Simulation summary

* trinickel aluminide (Pm-3m, #221), randomly distributed Ni vacancies, starting from ferromagnetic order, with defects on 16% of nickel positions, or 12.0 out of 100 sites in the crystal: GGA-PBEsol (remark: a cell changed shape, which a film might not allow) typical nearest-neighbour Al–Al separation 3.24 angstrom, typical shortest Al–Ni distance for each Al atom 2.40 angstrom, typical nearest-neighbour Ni–Ni separation 2.41 angstrom